According to DFT-r2SCAN, the Ta-Ir compound Ta₄Ir₅ (Immm) has a magnetic moment per atom of 0.0 μB/atom.

According to r2SCAN+rVV10, the Ho-Fe-Co compound HoFeCo (Imma) (remark: 4f moments left out) has a magnetic moment per atom of 1.0 μB/atom.

According to DFT-r2SCAN, orthorhombic W₃Lu₂O₁₂ has a cell volume per atom of 20 Å^3/atom.

At the DFT-r2SCAN level, the Ce-Ir-Al compound Ce₂Ir₃Al₉ (Cmcm) shows a cell volume per atom of 17 Å^3/atom.

According to r2SCAN with the gap of HSE06, with independent particles, fergusonite NbYO₄ (C2/c) has a max. principal RI (λ = 450 nm) of 2.24.

At the BSE on r2SCAN level, HgAg₂GeTe₂S₂ (C2) shows a linear dichroism at the S 1s absorption edge of 0.20 Mb and a Bethe-Salpeter exciton binding energy E_b of the first S 1s absorption peak of -0.9 eV.

According to r2SCAN+rVV10, the Ta-Ni-In compound TaNi₆In (P6₃/mmc) has a magnetic moment per atom of 0.0 μB/atom.

According to r2SCAN+rVV10, AgMg3Se4 (Pm-3m) has a photon-energy span of the optically clear window above the lowest-lying plasmon mode of 0.00 eV, a width of the hyperbolic energy window of 0.00 eV, a C* (CIE L*C*h) of 15, a L* of 37, an a* of 13 and a CIE 1976 colour parameter b* of -9.